* the reaction CH3C(C)C(C)CH* → CH2C(C)C(C)CH* + H* on Ru(10-11): optB88-vdW//rev-vdW-DF2 (remark: not checked against measurements) reaction energy for separately adsorbed reactants and products -0.15 eV
* Si(111), with one F on each top Si atom, etch step (*Si)2SiF2 + HCl(g) → (*Si)SiClF2 + *SiH (HCl breaking the Si-Si back bond; once the site has reacted with 1 F2), 1.15 nm² cell: HSE06-D3(BJ)//r²SCAN+rVV10 (remark: not checked against measurements; an adsorbed atom starts beneath the surface; other bonds change too) energy of the product state with respect to the non-interacting reactants -0.54 eV
* N loss from adsorbed MoONCl3 to give MoOCl3* and N* on β-Mo2N(001) with Mo/N termination: rev-vdW-DF2 (remark: this method puts whole depositions too far uphill) reaction energy for separately adsorbed reactants and products -1.37 eV
* conversion of adsorbed Al(C2H5)3 and adsorbed NiCl2 into adsorbed Al(C2H5)3Cl and adsorbed NiCl on Al/Ni-terminated NiAl(110): RPBE//rev-vdW-DF2 (remark: this method puts whole depositions too far uphill) reaction energy for separately adsorbed reactants and products 0.12 eV
* conversion of cyclo[CH(SiCl2)CHCHCHCH]* to cyclo[CH(SiCl)CHCHCHCH]* + Cl* over PtSi(011) (Si-terminated, axes chosen so that b < a < c): rev-vdW-DF2 (remark: not checked against measurements) reaction energy for separately adsorbed reactants and products -0.21 eV
* bare W(110), etch step XeF2(g) → F (on 1 W) + XeF (on 3 W) (XeF2 breaking its Xe-F bond), 1.13 nm² cell: RPBE//r²SCAN+rVV10 (remark: not checked against measurements) reaction energy ΔEr from the isolated reactants to the product -2.58 eV
* splitting of chemisorbed TiHBr3 into adsorbed TiBr3 and a hydrogen adatom on Al-terminated Al3Ti(110): rev-vdW-DF2 (remark: this method puts whole depositions too far uphill; the program warned about an electronic state) reaction energy for separately adsorbed reactants and products 0.35 eV
* otherwise H-passivated Si(001)-(2 × 1) surface, reaction F* + H* → HF(g) (recombinative desorption) at the two atoms of one dimer (Si-F and Ge-H), 2.36 nm² cell: r²SCAN+rVV10 (remark: not checked against measurements) reaction energy to the separated products 2.87 eV, reaction energy (to the adsorbed products, before desorption) 2.53 eV, desorption energy of the gas-phase product 0.34 eV
* the reaction CH3C(CH2)N* → CH3CCH2* + N* on Al-terminated θ-CuAl2(001): RPBE//rev-vdW-DF2 (remark: not checked against measurements) reaction energy for separately adsorbed reactants and products -0.46 eV
* H transfer to the surface, SiHOC(CH3)(CHC(CH3)(O))* → SiOC(CH3)(CHC(CH3)(O))* + H*, on Ni/Si-terminated NiSi(111): optB88-vdW//rev-vdW-DF2 (remark: not checked against measurements; the surface itself rearranges) reaction energy for separately adsorbed reactants and products -0.29 eV
* H loss from COH* to give CO* and H* on the Si-terminated (10-11) facet of hexagonal-phase MoSi2: rev-vdW-DF2 (remark: not checked against measurements) reaction energy for separately adsorbed reactants and products -0.97 eV
* clean TiN(100), etch step HCl(g) → Cl (on 1 Ti) + H (on 1 N) (HCl splitting its H-Cl bond, starting over Ti and N), 1.16 nm² cell: r²SCAN+rVV10 (remark: not checked against measurements) reaction energy ΔEr from the isolated reactants to the product -1.43 eV
* reaction Ni(dmap)* → Ni* + dmap* on Ni-terminated δ-Ni2Si(100) (axes b < a < c), dmap: 1-dimethylamino-2-propoxide: rev-vdW-DF2 (remark: this method puts whole depositions too far uphill) reaction energy for separately adsorbed reactants and products -0.10 eV
* the reaction Si3H8* → SiH3SiHSiH3* + H* on Si-terminated TiSi(210) (axes b < c < a): r²SCAN+rVV10//rev-vdW-DF2 (remark: not checked against measurements; an adsorbate has partly split) reaction energy for separately adsorbed reactants and products -0.15 eV
* the reaction CH4* → CH3* + H* on Si-terminated MnP-type RhSi(011) (axes b < a < c): optB88-vdW//rev-vdW-DF2 (remark: not checked against measurements) reaction energy for separately adsorbed reactants and products -0.33 eV
* fluorinated α-Al2O3 (0001) surface with an F coverage of 15.3 nm⁻², ligand transfer F* + BBr3 → Br* + BFBr2, which hands Br to a top Al atom (originally bonded to 3 O and 3 F), 1.37 nm² cell: r²SCAN+rVV10 (remark: not checked against measurements; a surface atom is also pulled from its site; the product has a lower form) overall reaction energy, separated reactants to separated products 2.19 eV, product desorption energy 0.48 eV
* amorphous organosilicate dielectric (SiCOH) averaging 0.67 methyl groups per silicon atom (simulated as Si27C18O45H54), reaction Si-O + H2O → Si-OH + H-O of one molecule with one Si-O bond, at one 1.61 Å bond picked as typical, with the attacked Si bonded to 4 O, and the leaving O to 2 Si at an angle of 145° to the bond: r²SCAN+rVV10 (remark: this method missed its lab check on reaction energies; the glass is a bond-switching model) ΔrE relative to the infinitely separated molecule and glass, negative if exoergic 0.03 eV
* the reaction MoO(OH)* + H* → MoO* + H2O* on Mo(111): rev-vdW-DF2 (remark: this method puts whole depositions too far uphill) reaction energy for separately adsorbed reactants and products 1.44 eV
* methylated amorphous SiO2 (a model of SiOCH), with 2.8 Si-CH3 and 1.4 OH per nm², reaction O-H* + SiH(NMe2)3 → O-SiH(NMe2)2* + HNMe2 (SiH(NMe2)3 = tris(dimethylamino)silane), 1.45 nm² cell: optB88-vdW//r²SCAN+rVV10 (remark: not checked against measurements; one patch of a glass that a learned potential made; the slab may have a lower form) overall reaction energy, separated reactants to separated products -1.12 eV
* Ir(CH3)F5 + H → IrF5 + CH4 reaction with all species adsorbed on Al/Ir-terminated IrAl(110): rev-vdW-DF2 (remark: this method puts whole depositions too far uphill) reaction energy for separately adsorbed reactants and products -1.19 eV
* hydrogenated amorphous silicon carbonitride (SiCN:H) with 39% H (modelled as Si36N22C28H54), reaction Si-N + H2 → Si-H + H-N of one molecule with one Si-N bond, at one 1.75 Å bond picked for a low transition state, with the attacked Si bonded to 2 N and 2 C, and the leaving N to 1 H and 2 Si at angles of 108° and 115° to the bond: r²SCAN+rVV10 (remark: this method missed its lab check on reaction energies; the glass is a bond-switching model; the attacked bond doesn't fully break) ΔrE relative to the infinitely separated molecule and glass, negative if exoergic 0.83 eV
* amorphous HfO2 with 6.7 OH per 100 Å² of surface, reaction Ta(NMe2)5 → Ta(NMe2)4* + NMe2* (with one of the surface's OH pulled off it and onto the Ta, so that the unit has no bond to the surface; Ta(NMe2)5 = pentakis(dimethylamido)tantalum), 1.19 nm² cell: ωB97M-V//r²SCAN+rVV10 (remark: not checked against measurements; a product has no bond to the surface, and might desorb; one patch of a glass that a learned potential made) adsorbed-product state energy with respect to the isolated reactants -0.97 eV
* CH3CHCHC* → CH3CCHC* + H* on Rh(111): RPBE//rev-vdW-DF2 (remark: not checked against measurements) reaction energy for separately adsorbed reactants and products 0.14 eV
* the reaction N2* → 2 N* on Ni(111): r²SCAN+rVV10//rev-vdW-DF2 (remark: not checked against measurements) reaction energy for separately adsorbed reactants and products 0.10 eV
* the reaction Rh(C2H5)Cl2* + H* → RhCl2* + C2H6* on Al/Rh-terminated RhAl(110): rev-vdW-DF2 (remark: this method puts whole depositions too far uphill) reaction energy for separately adsorbed reactants and products -0.38 eV
* β-Si3N4(0001) with 6.0 OH/nm² and 6.0 NH/nm², reaction O-H* + MoO2(acac)2 → O-MoO2(acac)* + Hacac (MoO2(acac)2 = bis(acetylacetonato)dioxomolybdenum), 1.50 nm² cell: HSE06-D3(BJ)//r²SCAN+rVV10 (remark: not checked against measurements; the slab has a lower form) adsorbed-product state energy with respect to the isolated reactants -1.14 eV, overall reaction energy, separated reactants to separated products -0.53 eV, desorption energy of the gaseous by-product 0.60 eV
* InP(100)-(2×2), ending in P dimers with one H each, etch step *In + *PH2 + HF(g) → *In-F + PH3(g) (HF turning PH2 into PH3; once the site has reacted with 1 HF), 1.39 nm² cell: rev-vdW-DF2//r²SCAN+rVV10 (remark: not checked against measurements; other bonds change too) E_rxn at the best site found, isolated reactants to isolated products 1.30 eV
* Cl-terminated Ge(111) with one Cl per top-layer Ge atom, etch step (*Ge)3GeCl + Cl(g) → (*Ge)2GeCl2 + *Ge• (Cl• breaking the Ge-Ge back bond), 1.25 nm² cell: r²SCAN+rVV10 (remark: not checked against measurements; its electronic state is in doubt; other bonds change too; without the halogen atom's spin-orbit coupling) reaction energy ΔEr from the isolated reactants to the product -0.05 eV
* the reaction CH3CHO* → CH3CO* + H* on Si-terminated IrSi(011) (axes b < a < c): r²SCAN+rVV10//rev-vdW-DF2 (remark: not checked against measurements) reaction energy for separately adsorbed reactants and products -0.23 eV
* Ta(CH3)3(NH3)Cl2* decomposition to Ta(CH3)2(NH3)Cl2* and CH3* over the N-terminated (10-11) facet of epsilon-TaN: r²SCAN+rVV10//rev-vdW-DF2 (remark: this method puts whole depositions too far uphill) reaction energy for separately adsorbed reactants and products -1.43 eV
* elementary step CHNH2* + * → NH2* + CH* on Co(0001): r²SCAN+rVV10//rev-vdW-DF2 (remark: not checked against measurements) reaction energy for separately adsorbed reactants and products -0.35 eV
* surface reaction COH_ads → OH_ads + C_ads at the Si-terminated (110) surface of Mo5Si3: RPBE//rev-vdW-DF2 (remark: not checked against measurements) reaction energy for separately adsorbed reactants and products -0.06 eV